Formula & Space group & System & Functional & Calculated band gap [eV] \\
\hline
Fe$_4$GaAlN$_2$ & P-6m2 & - & HSE06 hybrid DFT & 0.0 \\
Cd$_4$Mg$_3$ZnS$_2$Te$_6$ & Cm & - & HSE06 hybrid DFT & 1.8 \\
Na$_2$AuCoO$_4$ & Pm & -1% (100) biaxial strain & r2SCAN meta-GGA & 1.5 \\
VS & I41md & on the lattice of NbS & vdW-DF3-opt2 & 0.0 \\